Calculated properties

Within r2SCAN, Ta5NbC6 [P-3m1] is found to have a D(E) averaged from about 0.4 eV below to about 0.4 eV above EF of 0.289 states/eV per atom. Within r2SCAN, the neutral cobalt vacancy (VCo) in Fe₄Co₄Ni₅ [I4/m] (26-atom cell) is found to have a D(E) averaged from about 0.4 eV below to about 0.4 eV above EF of 0.648 states/eV per atom, a spin polarisation in the vicinity of the Fermi level of -59.33 %, a total spin magnetic moment of the cell of 43.52 μ_B and a max. atomic spin moment ms of 3.132 μ_B. Platinum at the rhodium position (PtRh) (11-fold site) in ScRh₆P₄ [P-6] (1 in 18) was studied in r2SCAN, where its D(E) averaged from about 0.4 eV below to about 0.4 eV above EF equals 0.420 states/eV per atom. PdPt₃Au₂Zn₂ [I4mm] was studied in HSE03+SOC, where its D(E) averaged from about 0.4 eV below to about 0.4 eV above EF equals 0.311 states/eV per atom. Within r2SCAN+SOC, the neutral hafnium vacancy (Vac_Hf) (site 2 of 2) in Hf₄VC₅ [I4/mmm] (50-atom cell) is found to have a D(E) averaged from about 0.4 eV below to about 0.4 eV above EF of 0.291 states/eV per atom. Within r2SCAN, neutral antisite yttrium on the tellurium sublattice (YTe) in CaYTeSe [R3m] (28-atom cell) is found to have a D(E) averaged from about 0.4 eV below to about 0.4 eV above EF of 0.469 states/eV per atom. Within r2SCAN+rVV10, a neutral Ga vacancy in Ba3GaO5 [I4/mcm] (36-atom cell) is found to have a D(E) averaged from about 0.4 eV below to about 0.4 eV above EF of 0.720 states/eV per atom. Within r2SCAN+SOC, cadmium at the aluminum position (CdAl) in Nb₆WAl [Pm-3] (1 in 4) is found to have a D(E) averaged from about 0.4 eV below to about 0.4 eV above EF of 0.830 states/eV per atom. BaPtCu [P-6m2] was studied in optB88-vdW, where its D(E) averaged from about 0.4 eV below to about 0.4 eV above EF equals 0.432 states/eV per atom. Within PBEsol, Ir substituting for Pt in L12 MnPt3 [Pm-3m] (4.17% Ir) is found to have a D(E) averaged from about 0.4 eV below to about 0.4 eV above EF of 0.859 states/eV per atom, a spin polarisation in the vicinity of the Fermi level of 39.62 %, a total spin magnetic moment of the cell of 32.8 μ_B and a max. atomic spin moment ms of 3.773 μ_B. Within r2SCAN, BaNi₃Ga₂ [P-1] is found to have a D(E) averaged from about 0.4 eV below to about 0.4 eV above EF of 0.652 states/eV per atom. Within HSE06, a neutral germanium self-interstitial (Geᵢ) in AuCu₂GeTe₄ [I-42m] (32-atom cell) is found to have a D(E) averaged from about 0.4 eV below to about 0.4 eV above EF of 0.254 states/eV per atom. Within PBEsol, lead at the germanium position (PbGe) (6-fold site) in U₃Cu₄Ge₄ [C2/m] (1 in 12) is found to have a D(E) averaged from about 0.4 eV below to about 0.4 eV above EF of 1.617 states/eV per atom, a spin polarisation in the vicinity of the Fermi level of 75.62 %, a total spin magnetic moment of the cell of 21.7 μ_B and a max. atomic spin moment ms of 2.038 μ_B. Zinc at the indium position (ZnIn) in Sc₃AuIn₂ [P4/mmm] (1 in 8) was studied in WC, where its D(E) averaged from about 0.4 eV below to about 0.4 eV above EF equals 0.848 states/eV per atom. Within HSE06, the neutral carbon vacancy (VC) (site 3 of 3) in ordered Hf₀.₂Ti₀.₈C [R-3m] (40-atom cell) is found to have a D(E) averaged from about 0.4 eV below to about 0.4 eV above EF of 0.143 states/eV per atom. The neutral copper vacancy (VCu) (12-fold site) in Cu₅AlP [P4/mmm] (28-atom cell) was studied in HSE12s, where its D(E) averaged from about 0.4 eV below to about 0.4 eV above EF equals 0.261 states/eV per atom. Within PBEsol, WC-type ZrSe is found to have a D(E) averaged from about 0.4 eV below to about 0.4 eV above EF of 0.196 states/eV per atom. CrCo₂Ga [P4/mmm] was studied in PBEsol, where its D(E) averaged from about 0.4 eV below to about 0.4 eV above EF equals 0.862 states/eV per atom. Mn substituting for Nb in NbPdCu4 [F-43m] (1 in 4) was studied in SOGGA, where its D(E) averaged from about 0.4 eV below to about 0.4 eV above EF equals 0.515 states/eV per atom, its spin polarisation in the vicinity of the Fermi level equals -0.18 %, its total spin magnetic moment of the cell equals 4.177 μ_B and its max. atomic spin moment ms equals 3.932 μ_B. Arsenic at the silicon position (AsSi) in yttrium disilicide (YSi₂) [P6/mmm] (6.25% As) was studied in LAK, where its D(E) averaged from about 0.4 eV below to about 0.4 eV above EF equals 0.474 states/eV per atom. Neutral antisite indium on the palladium sublattice (InPd) (next to 6 In and 3 U) in UPdIn [P31m] (27-atom cell) was studied in PBEsol, where its D(E) averaged from about 0.4 eV below to about 0.4 eV above EF equals 2.240 states/eV per atom, its spin polarisation in the vicinity of the Fermi level equals 75.77 %, its total spin magnetic moment of the cell equals 22.08 μ_B and its max. atomic spin moment ms equals 2.179 μ_B. The neutral hafnium vacancy (VHf) (site 2 of 2) in Hf₂TiMo₃N₆ [P1] (36-atom cell) was studied in HSE06, where its D(E) averaged from about 0.4 eV below to about 0.4 eV above EF equals 0.258 states/eV per atom. Within r2SCAN-L, a neutral Hf-on-Ti antisite in HfZr2TiN4 [P3m1] (32-atom cell) is found to have a D(E) averaged from about 0.4 eV below to about 0.4 eV above EF of 0.291 states/eV per atom. Zn substituting for Si in Pd5SnSi [P4/mmm] (1 in 4) was studied in HSE12s, where its D(E) averaged from about 0.4 eV below to about 0.4 eV above EF equals 0.193 states/eV per atom. Within vdW-DF2, La₈Ir₃Te₄Se [R-3m] is found to have a D(E) averaged from about 0.4 eV below to about 0.4 eV above EF of 0.753 states/eV per atom. Au₅Al₂ [P-1] was studied in r2SCAN, where its D(E) averaged from about 0.4 eV below to about 0.4 eV above EF equals 0.268 states/eV per atom. Zr₅NbB₃C₂ [C2/m] was studied in r2SCAN, where its D(E) averaged from about 0.4 eV below to about 0.4 eV above EF equals 0.353 states/eV per atom and its formation energy referenced to the C2/m phases of Zr₅NbC₅ and Zr₅NbB₅ equals -35.65 meV/atom. Within BEEF-vdW, the neutral rhodium vacancy (VRh) in MgTaRh₂ [I4/mmm] (32-atom cell) is found to have a D(E) averaged from about 0.4 eV below to about 0.4 eV above EF of 0.463 states/eV per atom. Oxygen at the nitrogen position (ON) (next to 3 Hf and 3 Ti) in HfZrTi₂N₄ [R-3m] (25% O) was studied in r2SCAN, where its D(E) averaged from about 0.4 eV below to about 0.4 eV above EF equals 0.400 states/eV per atom. The neutral scandium vacancy (VSc) (site 3 of 3) in Sc₅O₂ [P-1] (28-atom cell) was studied in r2SCAN, where its D(E) averaged from about 0.4 eV below to about 0.4 eV above EF equals 0.945 states/eV per atom. As substituting for Ge in Sc4GeTe3 [Cmmm] (1 in 4) was studied in r2SCAN, where its D(E) averaged from about 0.4 eV below to about 0.4 eV above EF equals 0.516 states/eV per atom. Nitrogen at the oxygen position (NO) (site 1 of 2) in KSrNb₂O₆ [Cmmm] (1 in 18) was studied in r2SCAN, where its D(E) averaged from about 0.4 eV below to about 0.4 eV above EF equals 0.161 states/eV per atom.